compound	case	method	remark	result
bare TiN(100)	reaction [C2H3O2]* + Mo(CO)6 → [C2H3O2]Mo(CO)5* + CO at a full inhibitor layer of acetic acid (bound by AcOH → C2H3O2* + ½ H2; 5.6 per nm²), less one molecule per cell,, 1.78 nm² cell	r2SCAN+rVV10	not checked against measurements	ΔE_TS (vs. separated reactants) 0.46 eV; reaction barrier from the adsorbed state 1.48 eV
amorphous HfO2 with 6.7 F per nm²	reaction [C4H9S]* + MoCl5 → Cl* + [C4H9S]MoCl4 at a full inhibitor layer of butanethiol (bound by BuSH + F* → C4H9S* + HF; 4.2 per nm²), less one molecule per cell,, 1.19 nm² cell	HSE06-D3(BJ)//r2SCAN+rVV10	not checked against measurements; from a constrained structure, not a true saddle; one patch of a glass that a learned potential made; the slab has a lower form; the top may be a constrained point on the way into the layer	ΔE_TS (vs. separated reactants) -0.61 eV
bare W(110)	reaction Hf(NMe2)4 → C8H23HfN4* + H* (by C-H scission; Hf(NMe2)4 = tetrakis(dimethylamido)hafnium) at a full inhibitor layer of (dimethylamino)dimethyl(3,3,3-trifluoropropyl)silane (bound by SiMe2(C2H4CF3)(NMe2) → SiC6H13NF3* + CH3*; 1.3 per nm²), less one molecule per cell,, 1.48 nm² cell	rev-vdW-DF2//r2SCAN+rVV10	not checked against measurements	ΔE_TS (vs. separated reactants) -2.04 eV; reaction barrier from the adsorbed state 0.38 eV; E_TS(inhibited) − E_TS(uninhibited), each at its best site 1.00 eV; E(adsorbed products) − E(separated reactants) -3.23 eV
dried a-SiO2 with strained, exposed Si sites and 1.4 free OH/nm²	reaction [C4H9S]* + Ru(EtCp)2 → EtCp* + [C4H9S]Ru(EtCp) (Ru(EtCp)2 = bis(ethylcyclopentadienyl)ruthenium) at a full inhibitor layer of butanethiol (bound by BuSH → C4H9S* + H*; 0.7 per nm²), A = 1.45 nm² per cell	rev-vdW-DF2//r2SCAN+rVV10	not checked against measurements; from a constrained structure, not a true saddle; one patch of a glass that a learned potential made; the slab has a lower form	ΔE_TS (vs. separated reactants) 2.04 eV; reaction barrier from the adsorbed state 2.86 eV
bare Ru(0001) surface	reaction Ru(acac)2(CO)2 → Ru(acac)2(CO)* + CO* (Ru(acac)2(CO)2 = bis(acetylacetonato)dicarbonylruthenium) at a full inhibitor layer of bis(dimethylamino)dimethylsilane (bound by SiMe2(NMe2)2 → SiC6H17N2* + ½ H2; 1.9 per nm²), A = 1.57 nm² per cell	r2SCAN+rVV10	not checked against measurements; from a constrained structure, not a true saddle; the inhibitors move aside, over an unknown barrier; the top may be a constrained point on the way into the layer; the top may be too high	ΔE_TS (vs. separated reactants) 0.91 eV; E_TS(inhibited) − E_TS(uninhibited), each at its best site 4.72 eV